Computed values

crystal; space group; theory; average volume per atom [Å³ per atom]
InAl2BP4; Amm2; GFN1-xTB (tight binding); 20